First-principles data

| crystal | symmetry | theory | plasma frequency [eV] | v_F,rms [×10⁵ m/s] | bulk resistivity × electron mean free path [×10⁻¹⁶ Ω m²] |
|---|---|---|---|---|---|
| cubic CaPt4Sn | F-43m | r²SCAN | 3.57 | 3.86 | 15.5 |